Calculated properties

Within r2SCAN+U shifted to the HSE06 gap, TlCoCl3 (P63/mmc) is found to have a direct absorption onset at α = 1 μm⁻¹ of 4.30 eV, a calculated onset energy in excess of the band gap E_g of 0.08 eV, a direct absorption onset at α = 10 μm⁻¹ of 5.17 eV, a linear absorption coefficient (direct transitions, 589 nm) of 0.00 per μm and an ideal solar cell efficiency for a 0.5 μm thick absorber with direct absorption only of 0.0 %.

Within r2SCAN + spin-orbit coupling, TaBiSr₂O₆ (P4mm) is found to have an E_g (r2SCAN+SOC) of 1.69 eV.

Within r²SCAN, AlCuPdHf (P6̄m2) is found to have an avg. Bader charge (Hf) of 1.72 e, an avg. Bader charge (Pd) of -1.92 e, an avg. Bader charge (Cu) of -1.26 e and an avg. Bader charge (Al) of 1.46 e.

Within r2SCAN+rVV10, CeLaBr₄ (P2/m) is found to have a net magnetic moment μ of 0.31 μB/atom.